DFT results

With r2SCAN, we obtain for Y3PtZn3Si2 (P-62m) an optical absorption per unit volume of a small spherical particle in water between 400 and 700 nm of 12 μm²/μm³ and an optical absorption per unit volume of a small spherical particle in water between 700 and 1350 nm of 5.6 μm²/μm³.
With r2SCAN+rVV10, we obtain for Fr2PS5 (P-1) an average Bader volume per Fr atom of 42.7 Å3, an average Bader volume per P atom of 10.4 Å3 and an average Bader volume per S atom of 31.6 Å3.
With r2SCAN+rVV10, we obtain for the 193Ir Mössbauer effect in Sr4IrCl3 (P2/c) an Ir isomer shift δ (vs. Ir metal) of 2.36 mm/s.
With r2SCAN, we obtain for Ca2Ni2Ga3 (C2/m) a V/N of 18.2 Å3/atom.